RPBE run on interstitial H at the coincidence interface of C54 TiSi2(001) with N-terminated wurtzite AlN(000-1), one solute per 0.79 nm² of interface, 4:9 surface-cell match, rotation angle 0.1°, AlN under 2.5% and 1.9% in-plane strain, a shortest, c longest (remark: not checked against measurements; an idealized interface, with no sites tried inside the AlN) finished: energy of the solute at its most stable segregation site minus that at an interstitial site in bulk TiSi2 = -0.70 eV